DFT-r2SCAN run on ThMn2Co3 (P6/mmm) finished: net magnetic moment μ = 1.73 μB per atom
DFT-r2SCAN run on ScSBr (Pmmn, #59) finished: net magnetic moment μ = 0.00 μB per atom
DFT-r2SCAN run on Zr2Se3 (R-3) finished: net magnetic moment μ = 0.00 μB per atom
DFT-r2SCAN run on Pd5Te2 (C2/m, #12) finished: net magnetic moment μ = 0.00 μB per atom
DFT-HSE06 run on AgScSe2 (P212121) finished: net magnetic moment μ = 0.00 μB per atom
r2SCAN+rVV10 run on SrRhBi2 (Immm, #71) finished: net magnetic moment μ = 0.00 μB per atom
DFT-r2SCAN run on Mn2RhGe3 (Cmmm, #65) finished: net magnetic moment μ = 0.00 μB per atom
DFT-r2SCAN run on AuPb (P63/mmc, #194) finished: net magnetic moment μ = 0.00 μB per atom